First-principles data

Within r2SCAN meta-GGA, Ru substituting for Mo at the (211) twin boundary in C11b MoSi₂ (solute at the Mo site with the most free volume, 1 atom per 0.85 nm²) (remark: not checked against measurements) is found to have an energy change on moving the solute from a substitutional site in bulk MoSi₂ to the segregation site of -0.17 eV.